According to r2SCAN+rVV10 and HSE06, the sodium manganese telluride Na6MnTe4 (space group P63mc) has an ε∞ of 4.50, a lattice contribution to the static dielectric constant of 4.26, a n of 2.12, a n_max − n_min of 0.043, a sub-bandgap reflectance of 0.129 and an electronic contribution to the polarizability of 42.4 Å³ per formula unit.
According to DFT (r2SCAN), the bismuth magnesium sulfide Bi2MgS4 (space group C2/m) (300 K) has a median group velocity of heat-carrying phonons along the direction of highest thermal conductivity of 1.5 km/s and a median relaxation time of heat-carrying phonons along the highest-κ direction of 7.2 ps.
According to DFT (r2SCAN), the cobalt aluminum chromium sulfide CoAl2Cr3S8 (space group R3m) (600 K) has a κ_lat of 5.9 W m⁻¹ K⁻¹, a lattice thermal conductivity without isotope scattering of 5.9 W m⁻¹ K⁻¹, a lattice thermal conductivity including grain-boundary scattering (100 nm grains) of 3.6 W m⁻¹ K⁻¹, a lattice contribution to the thermal diffusivity of 2.6 mm²/s, a constant-volume heat capacity of 2.27 MJ/(m³ K) and a heat-capacity-weighted phonon–phonon linewidth in per cent of frequency of 1.7.
According to r2SCAN+rVV10, Mg2SnSiAs4 (space group I-4) (300 K) has a Λ_median of heat-carrying phonons of 220 nm, a median vg of heat-carrying phonons of 2.4 km/s and a τ_median of heat-conducting phonons of 78 ps.
According to r2SCAN+rVV10, the vanadium tungsten selenide VW3Se8 (space group P-6m2) has a N(EF) with SOC of 0.06 per eV per atom.
At the HSE06 with spin–orbit coupling level, hole carriers in C2H9NO6P2 (space group P-1) shows a S at carrier concentration 1e+18 cm⁻³ and T = 900 K of 778 μV/K, a S at carrier concentration 1e+19 cm⁻³ and T = 900 K of 579 μV/K, a S at carrier concentration 1e+20 cm⁻³ and T = 900 K of 381 μV/K and a S at carrier concentration 1e+21 cm⁻³ and T = 900 K of 183 μV/K.
According to r2SCAN with spin–orbit coupling, conduction electrons in M'-type TbTaO4 has a S at carrier concentration 1e+18 cm⁻³ and T = 600 K of -719 μV/K, a S at carrier concentration 1e+19 cm⁻³ and T = 600 K of -520 μV/K, a S at carrier concentration 1e+20 cm⁻³ and T = 600 K of -324 μV/K and a S at carrier concentration 1e+21 cm⁻³ and T = 600 K of -143 μV/K.
At the r2SCAN+rVV10 level, Cs2SiP2 (space group Ibam) shows a minimum silicon–phosphorus bond distance d_min of 2.28 Å and a minimum cesium–phosphorus bond distance d_min of 3.49 Å.
According to DFT (r2SCAN), Al4GeS7 (space group Pmn21) has a static dielectric constant κ of 8.4.
According to DFT (r2SCAN), BaSrAg2Se2F2 (space group P4mm) (300 K) has a median group velocity vg of the heat carriers in the most thermally resistive direction of 1.7 km/s and a median lifetime of the phonons responsible for heat conduction along the hardest heat-flow direction of 9.5 ps.
At the r2SCAN+U level, Li2FeSiO4 (space group Pmn21) shows a Si rms displacement from equilibrium along a, ⟨u_a²⟩^(1/2), at 298 K of 0.063 Å, a root-mean-square displacement of silicon atoms along b at 298 K of 0.071 Å, a root-mean-square displacement of silicon along the c axis at 298 K of 0.074 Å, an O rms displacement from equilibrium along a, ⟨u_a²⟩^(1/2), at 298 K of 0.079 Å, a root-mean-square displacement of oxygen atoms along b at 298 K of 0.085 Å and a root-mean-square displacement of oxygen along the c axis at 298 K of 0.089 Å.
According to hybrid DFT (HSE06), rock-salt HoP has a 300 K conductivity-to-relaxation-time ratio (undoped) of 67 ×10¹⁸ per Ω m s, a 600 K conductivity-to-relaxation-time ratio (undoped) of 68 ×10¹⁸ per Ω m s and a 900 K conductivity-to-relaxation-time ratio (undoped) of 71 ×10¹⁸ per Ω m s.